Calculated properties

## orthorhombic Rb3H2(BH4) (space group Cmc2_1)
DFT (r2SCAN) results
volume: 19.6 Å³/atom

## trigonal Zr4CAs2N (space group P-3m1)
DFT (r2SCAN) results
electrons per atom (filled shells, Zr 4d): 2.8
band centre from the Fermi level (filled shells, Zr 4d): -2.90 eV
electrons per atom (filled shells, C 2p): 3.3
band centre from the Fermi level (filled shells, C 2p): -2.98 eV
electrons per atom (filled shells, As 4s): 1.5
band centre from the Fermi level (filled shells, As 4s): -11.03 eV

## hexagonal barium palladium boride (BaPd4B) (space group P6/mmm)
DFT (r2SCAN) results
volume: 17.3 Å³/atom

## rhombohedral Sc3TaAl8 intermetallic (space group R3m)
DFT (r2SCAN) results
formation energy: -0.46 eV/atom

## orthorhombic Ti5Co6Ni intermetallic (space group Immm)
DFT (r2SCAN) results
nearest neighbours (Ti–Co): 2.49 Å
nearest neighbours (Co–Ni): 2.59 Å

## CuCo4InSe8 (space group F-43m)
DFT (r2SCAN) results
energy above hull: 29 meV/atom
cohesive energy: 3.63 eV/atom
density: 6.52 g/cm³

## orthorhombic YSc3Rh2 intermetallic (space group Pmc2_1)
DFT (r2SCAN) results
volume: 21.0 Å³/atom

## tetragonal CoRh5Ga4 intermetallic (space group P4/mmm)
DFT (r2SCAN) results
electrons per atom (filled shells, Co 3d): 7.5
band centre from the Fermi level (filled shells, Co 3d): -2.90 eV
electrons per atom (filled shells, Rh 4d): 8.4
band centre from the Fermi level (filled shells, Rh 4d): -3.04 eV
electrons per atom (filled shells, Ga 4s): 1.0
band centre from the Fermi level (filled shells, Ga 4s): -8.12 eV

## orthorhombic rubidium gold thorium selenide (RbAuThSe3) (space group Cmcm)
hybrid DFT (HSE06) results
computed band gap: 2.45 eV

## SrCaBi (space group P4/nmm)
r2SCAN+rVV10 results
remark: metallic, and in good metals electrons carry most of the heat
bulk over shear modulus: 1.35
longitudinal sound speed: 3.48 km/s
transverse sound speed: 2.12 km/s
mean sound speed: 2.34 km/s
Debye temperature: 212 K
minimum lattice thermal conductivity: 0.40 W/(m K)

## tetragonal LaNiIrSnP (space group P4/nmm)
DFT (r2SCAN) results
reflectance (450 nm): 44 %
reflectance (550 nm): 52 %
reflectance (633 nm): 54 %
reflectance (650 nm): 54 %

## β-AuSe
r2SCAN+rVV10 results
reflectance (450 nm): 47 %
reflectance (550 nm): 48 %
reflectance (633 nm): 47 %
reflectance (650 nm): 47 %